| crystal | symmetry | method | result |
|---|---|---|---|
| rhombohedral KTa(BO3)2 | R-3 | HSE06, on the structure from r²SCAN | ion-clamped dielectric constant from the HSE06 hybrid functional 3.02 |
| monoclinic Y6RuGa | P21/m | r2SCAN | rms electron velocity at the Fermi level 1.74 10⁵ m/s |